First-principles data

At the r²SCAN level, CoRuV6 [Pm-3, no. 200] shows a unit cell dimension a of 4.690 angstrom, a mass per unit volume of 7.493 g/cc, a ⟨d_NN⟩ of 2.394 angstrom, a shortest Co–neighbor distance in the first coordination shell of 2.616 angstrom and a longest Co bond length in the first coordination shell of 2.616 angstrom.
According to WC, CuRu2Ti3 [P-3m1, no. 164] (on the lattice of Ti3Co2Cu) has a density of states N(E) averaged over approximately E_F ± 0.2 eV of 0.590 states/eV per atom.